Within r2SCAN+rVV10, CeFrTe$_{2}$ (R-3m) is found to have an energy of formation of -1.6 eV/atom.

Within r2SCAN+U+rVV10, Cl$_{6}$CsMgMo (P312) is found to have an energy of formation of -1.8 eV/atom.

Y6Mg23Rh (Fm-3m) was studied in r2SCAN, where its energy of formation equals -0.1 eV/atom.

Within r2SCAN, cascandite (CaHO$_{9}$ScSi$_{3}$) is found to have an energy of formation of -3.1 eV/atom.

Within r2SCAN, La5Co2Cu2 (Ima2) is found to have an energy of formation of 0.0 eV/atom.

Within r2SCAN, Ca$_{3}$Rh$_{3}$Zn$_{8}$ (Immm) is found to have an energy of formation of -0.4 eV/atom.

Within r2SCAN, BiGa$_{2}$IrO$_{8}$ (Cmmm) is found to have an energy of formation of -1.4 eV/atom.

CoLa$_{2}$MgY (P4/mmm) was studied in r2SCAN, where its energy of formation equals 0.0 eV/atom.

CrRh4Ge2 (R-3m) was studied in r2SCAN, where its energy of formation equals -0.4 eV/atom.

Within r2SCAN, AgAu$_{7}$Cu$_{4}$ (P-1) is found to have an energy of formation of 0.0 eV/atom.

Within r2SCAN, Y$_{3}$Zn$_{3}$Zr$_{2}$ (Immm) is found to have an energy of formation of -0.3 eV/atom.

C$_{14}$H$_{13}$BClF$_{2}$N$_{3}$O (P-1) was studied in r2SCAN+rVV10, where its energy of formation equals -0.4 eV/atom.